DFT results

- ordered Cs₀.₅Na₀.₅BH₄ (R-3m): r2SCAN meta-GGA number of 5p electrons per cesium atom in filled states 6.0, VBM-referenced center of mass of the occupied Cs 5p partial DOS -5.77 eV, number of 2p electrons per boron atom in filled states 2.8, VBM-referenced center of mass of the occupied B 2p partial DOS -0.71 eV, number of 1s electrons per hydrogen atom in filled states 1.0, VBM-referenced center of mass of the occupied H 1s partial DOS -1.88 eV
- Sr2Pt4Al3 (Cmce): r2SCAN meta-GGA number of 5d electrons per platinum atom in filled states 9.2, occupied Pt 5d band centre relative to E_F -3.51 eV, number of 3p electrons per aluminum atom in filled states 2.3, occupied Al 3p band centre relative to E_F -3.49 eV
- perovskite YTiO₃ (Pnma): r2SCAN+U number of 4d electrons per yttrium atom in filled states 1.2, VBM-referenced center of mass of the occupied Y 4d partial DOS -5.45 eV, number of 3d electrons per titanium atom in filled states 2.1, VBM-referenced center of mass of the occupied Ti 3d partial DOS -3.61 eV, number of 2p electrons per oxygen atom in filled states 5.0, VBM-referenced center of mass of the occupied O 2p partial DOS -4.94 eV
- Nb2WO7F (Cmmm): r2SCAN+U number of 2p electrons per fluorine atom in filled states 5.5, occupied F 2p band centre relative to E_F -7.08 eV
- Ta6CrMn5 (Cmmm): r2SCAN meta-GGA number of 5d electrons per tantalum atom in filled states 4.0, occupied Ta 5d band centre relative to E_F -2.56 eV, number of 3d electrons per chromium atom in filled states 5.3, occupied Cr 3d band centre relative to E_F -1.44 eV, number of 3d electrons per manganese atom in filled states 6.0, occupied Mn 3d band centre relative to E_F -1.70 eV
- Sr₂Ir₃PtGa₄ (P-4m2): r2SCAN meta-GGA number of 4p electrons per gallium atom in filled states 2.2, occupied Ga 4p band centre relative to E_F -3.40 eV
- Rh₅CuIn₆ (P2/m): r2SCAN meta-GGA number of 5p electrons per indium atom in filled states 2.1, occupied In 5p band centre relative to E_F -4.18 eV
- ZnInGa5 (P4/mmm): r2SCAN meta-GGA number of 3d electrons per zinc atom in filled states 9.9, occupied Zn 3d band centre relative to E_F -7.87 eV, number of 5s electrons per indium atom in filled states 1.1, occupied In 5s band centre relative to E_F -4.86 eV, number of 5p electrons per indium atom in filled states 1.7, occupied In 5p band centre relative to E_F -3.90 eV
- V₂Se₃ (P1): r2SCAN meta-GGA number of 3d electrons per vanadium atom in filled states 3.7, VBM-referenced center of mass of the occupied V 3d partial DOS -1.75 eV, number of 4p electrons per selenium atom in filled states 4.6, VBM-referenced center of mass of the occupied Se 4p partial DOS -3.10 eV
- NbVSi₄ (P2): r2SCAN meta-GGA number of 4d electrons per niobium atom in filled states 4.7, occupied Nb 4d band centre relative to E_F -3.02 eV, number of 3d electrons per vanadium atom in filled states 4.2, occupied V 3d band centre relative to E_F -2.01 eV, number of 3p electrons per silicon atom in filled states 2.7, occupied Si 3p band centre relative to E_F -4.48 eV
- SrNiPdIn₅ (Imm2): r2SCAN meta-GGA number of 5p electrons per indium atom in filled states 2.2, occupied In 5p band centre relative to E_F -3.11 eV
- VTeS₂ (P2/m): r2SCAN+rVV10 number of 3p electrons per sulfur atom in filled states 4.4, occupied S 3p band centre relative to E_F -3.69 eV